Computed values

## Ti2PtSiGe (Cmmm)
HISS+SOC results
remark: doubtful: the average over energy may be far from the value at the Fermi level itself, and can even change the other way
DOS within ~0.4 eV of E$_F$: 0.372 states/eV per atom

## tetragonal TaNbVO$_6$ (P4$_2$nm), spin polarization neglected
optPBE-vdW results
DOS within ~0.4 eV of E$_F$: 0.483 states/eV per atom